{"formula": "PtNiO4", "sg": "Cmmm", "xc": "r2SCAN+U", "states at the Fermi level per eV per atom of its element (Ni 3d)": 0.068, "states at the Fermi level per eV per atom of its element (Pt 5d)": 0.17, "states at the Fermi level per eV per atom of its element (O 2p)": 0.10}